Computed values

r2SCAN run on Ca2InSn in P21/m, monoclinic finished: electronic density of states at the Fermi level N(EF) = 0.37 per eV per atom
r2SCAN run on Sc6MnZn5 in Immm, orthorhombic finished: electronic density of states at the Fermi level N(EF) = 0.84 per eV per atom
r2SCAN run on WFe2 in Fd-3m, cubic finished: electronic density of states at the Fermi level N(EF) = 0.94 per eV per atom
r2SCAN+rVV10 run on CuTeSe4 in P2/c, monoclinic finished: electronic density of states at the Fermi level N(EF) = 0.45 per eV per atom
r2SCAN run on Mg2Hf2Pt3 in R-3m, rhombohedral finished: electronic density of states at the Fermi level N(EF) = 0.32 per eV per atom
r2SCAN run on Mn3Co4As in I4/mmm, tetragonal finished: electronic density of states at the Fermi level N(EF) = 0.39 per eV per atom
r2SCAN+rVV10 run on Ba4IrI2Br in P2/m, monoclinic finished: electronic density of states at the Fermi level N(EF) = 0.57 per eV per atom
r2SCAN run on Ag3SnBr2F6 in C2/m, monoclinic finished: electronic density of states at the Fermi level N(EF) = 0.39 per eV per atom
r2SCAN run on MnSn2S4 in Imma finished: electronic density of states at the Fermi level N(EF) = 0.35 per eV per atom
r2SCAN run on FeRh4Pt5 in Pmmm finished: electronic density of states at the Fermi level N(EF) = 1.39 per eV per atom
r2SCAN+rVV10 run on RbCeCuBr6 in P-1, triclinic finished: electronic density of states at the Fermi level N(EF) = 1.06 per eV per atom
r2SCAN run on Ba2EuReO6 in I4/m, tetragonal finished: electronic density of states at the Fermi level N(EF) = 0.48 per eV per atom
r2SCAN run on Ca4SiP in I41/amd, tetragonal finished: electronic density of states at the Fermi level N(EF) = 0.43 per eV per atom
r2SCAN run on Fe2Ir in Cmcm, orthorhombic finished: electronic density of states at the Fermi level N(EF) = 0.41 per eV per atom
r2SCAN run on TmPt2Si in Pnma finished: electronic density of states at the Fermi level N(EF) = 0.34 per eV per atom
r2SCAN run on TiMo3B4 in Amm2, orthorhombic finished: electronic density of states at the Fermi level N(EF) = 0.45 per eV per atom